First-principles data

[PBEsol] calcium tin sulfide CaSn2S3 (I4/mmm, #139): average volume per atom = 23.3 Å3/atom
[PBEsol] Nb4C2PS (P-6m2, #187): average volume per atom = 13.3 Å3/atom
[SevenNet-l3i5 (machine-learned potential)] PbBiO2F (P21/m, #11), uniaxial strain ε = +0.75% along [001]: average volume per atom = 19.0 Å3/atom
[HSE06] Ti2AgAl3 intermetallic (Cmmm, #65), -1.5% equibiaxial strain in (010) (remark: without LO-TO splitting): ω_max(Γ) = 358 cm⁻¹
[PET-OMAD-S (machine-learned potential)] MoRh2Zn intermetallic (I4/mmm, #139): average volume per atom = 13.8 Å3/atom
[PET-MAD-S 1.6 (machine-learned potential)] TiWCu intermetallic (P4/nmm, #129): C44 = 87.29 GPa, ν (Hill average) = 0.289, longitudinal wave velocity of the polycrystalline aggregate = 4.989 km/s, vt (polycrystal) = 2.717 km/s, elastic Debye temperature θD = 369.3 K
[vdW-DF-cx] BaGeN (R-3m, #166): DOS within ~0.2 eV of EF = 1.087 states/eV per atom
[bond-order (force field)] Cd5Se3Te2 (R3m), +0.75% uniaxial strain along [0001] (remark: without LO-TO splitting): ω_max(Γ) = 216 cm⁻¹